According to PBEsol on HSE06 geometries, the Fe-Zn pair (Fe_i–Zn_Si) in diamond cubic Si (Fd-3m, No. 227) (charge 0, spin 2, about Cs symmetry, nucleus: Zn with 4 Si at 2.29 to 2.48 Å and 1 Fe at 2.41 Å, part of the defect, 2.41 Å from the atom with the most spin) (remark: the isotropic part lacks core polarization) has a ⁶⁷Zn isotropic hyperfine interaction A_iso of 0.39 MHz and a b(⁶⁷Zn) (hyperfine convention A∥ = a + 2b) of -0.81 MHz.

At the r2SCAN on HSE06 geometries level, Mn on Zn's site in wurtzite ZnO (P63mc) (charge +2, spin 3/2, about Cs symmetry, nucleus: Zn with 4 O at 1.93 to 2.04 Å, 3.33 Å from the atom with the most spin, mean of 2 alike) (remark: the isotropic part lacks core polarization) shows a ⁶⁷Zn isotropic hyperfine interaction A_iso of 3.19 MHz and a b(⁶⁷Zn) (hyperfine convention A∥ = a + 2b) of 0.39 MHz.

According to DD-PBE0 on HSE06 geometries, the O-Si pair (O_i–Si_Ga) in monoclinic GaInO4Zn (P2/m, No. 10) (Ga and Zn ordered in rows, charge 0, spin 1/2, about C1 symmetry, nucleus: Zn with 5 O at 2.00 to 2.28 Å, 2.36 Å from the atom with the most spin) (remark: this charge is never the stable one; the isotropic part lacks core polarization) has a ⁶⁷Zn isotropic hyperfine interaction A_iso of -9.50 MHz and a b(⁶⁷Zn) (hyperfine convention A∥ = a + 2b) of 1.57 MHz.

According to PBEsol on HSE06 geometries, In-site Zn (Zn_In) in c-In2O3 (charge 0, spin 1/2, on the In site with 6 O at a mean 2.19 Å, about C2 symmetry, nucleus: Zn with 6 O at 2.10 to 2.20 Å, part of the defect, 2.1 Å from the atom with the most spin) (remark: a lower, rearranged state exists; the isotropic part lacks core polarization) has a ⁶⁷Zn isotropic hyperfine interaction A_iso of -29.8 MHz and a b(⁶⁷Zn) (hyperfine convention A∥ = a + 2b) of -6.79 MHz.

According to PBEsol on HSE06 geometries, Si-site Zn (Zn_Si) in 4H-CSi (4H polytype, charge -1, spin 1/2, on the hexagonal site of Si, about Cs symmetry, nucleus: Zn with 4 C at 2.00 to 2.17 Å, part of the defect, 2.17 Å from the atom with the most spin) (remark: a mean over unlike nuclei or directions; the isotropic part lacks core polarization) has a ⁶⁷Zn isotropic hyperfine interaction A_iso of -12.5 MHz and a b(⁶⁷Zn) (hyperfine convention A∥ = a + 2b) of 9.42 MHz.